DFT results

With rev-vdW-DF2, we obtain for Ru(cymene)(chd) adsorbed on Ru(10-15) precovered with 5.9 CO per nm² (1.69 nm² cell, chd: 1,3-cyclohexadiene, cymene: p-cymene) (remark: an adsorbate's ring lies on the surface, and has nearly left its metal) a shortest bond from adsorbate Ru to surface Ru of 2.48 Å, a shortest bond from adsorbate C to surface Ru of 2.17 Å, a longest C-C bond length within the adsorbate of 1.54 Å and a longest Ru-C bond length within the adsorbate of 2.46 Å.